Computed values

Q: What does r2SCAN give for palladium silicide (Pd₅Si₂) (No. 15)?
A: The shear modulus of elasticity is 33 GPa and the E is 94 GPa.

Q: What does r2SCAN give for BaBe3O4 (P-62c)?
A: The shear modulus of elasticity is 82 GPa and the E is 207 GPa.